| Formula | System | Theory | Remark | Result |
|---|---|---|---|---|
| a-Al$_2$O$_3$ slab with 7.2 surface OH per nm² | reaction O-H* + RuO4 → O-RuO3(OH)*, 1.11 nm² supercell | optB88-vdW//r2SCAN+rVV10 | r2SCAN+rVV10 missed its lab check on barriers; includes a surface proton's move; one patch of a glass that a learned potential made; the slab has a lower form | barrier height measured from the adsorbed state 1.47 eV |
| a-SiO$_2$ slab with 4.1 surface OH per nm² | reaction O-H* + SiH2I2 → O-SiHI2* + H2 at a full inhibitor layer of (dimethylamino)trimethylsilane (bound by SiMe3(NMe2) + H* → SiC3H9* + C2H7N; 2.8 per nm²), 1.45 nm² supercell | rev-vdW-DF2//r2SCAN+rVV10 | not checked against measurements; one patch of a glass that a learned potential made; the slab has a lower form | E$_{TS}$ − E(separated reactants) 1.96 eV; barrier height measured from the adsorbed state 2.35 eV; E$_{TS}$(inhibited) − E$_{TS}$(uninhibited), each at its best site 1.26 eV; E(adsorbed products) − E(separated reactants) -0.24 eV; ΔE, separated reactants → separated products -0.24 eV |